LaMgBePN4 (space group #144); r2SCAN+U, at the ground state's structure; estimated depth of the Ce³⁺ 5d level below the conduction band edge: 0.36 eV
NaGdSi2N4 (space group #29); r2SCAN+U, at the ground state's structure; estimated depth of the Ce³⁺ 5d level below the conduction band edge: 0.66 eV
YAl3S6 (space group P4/ncc); r2SCAN+U, at the ground state's structure; estimated depth of the Ce³⁺ 5d level below the conduction band edge: 0.71 eV
BaSrLaAlO5 (space group #69); PBEsol, at the ground state's structure; estimated depth of the Ce³⁺ 5d level below the conduction band edge: 0.47 eV
Cs4Na2Gd2H3F9 (space group #221); r2SCAN+U, at the ground state's structure; estimated depth of the Ce³⁺ 5d level below the conduction band edge: 1.11 eV
CaZn(CO3)2 (space group #81); PBEsol, at the ground state's structure; estimated depth of the Ce³⁺ 5d level below the conduction band edge: 0.66 eV
Ba4Lu2ScHO7I2 (space group #107); PBEsol, at the ground state's structure; estimated depth of the Ce³⁺ 5d level below the conduction band edge: 0.74 eV
NaLi2Gd2AlSi2O8F4 (space group Ibca); r2SCAN+U, at the ground state's structure; estimated depth of the Ce³⁺ 5d level below the conduction band edge: 0.69 eV
LiYAlPN4 (space group #82); PBEsol, at the ground state's structure; estimated depth of the Ce³⁺ 5d level below the conduction band edge: 0.77 eV
Li16BaLa7Al7SiO32 (space group #82); PBEsol, at the ground state's structure; estimated depth of the Ce³⁺ 5d level below the conduction band edge: 0.68 eV
CaGd2Mg2Si3O12 (space group I41/acd); PBEsol, at the ground state's structure; estimated depth of the Ce³⁺ 5d level below the conduction band edge: 0.55 eV
Li2SrSiO4 (space group #121); r2SCAN+U, at the ground state's structure; estimated depth of the Ce³⁺ 5d level below the conduction band edge: 1.56 eV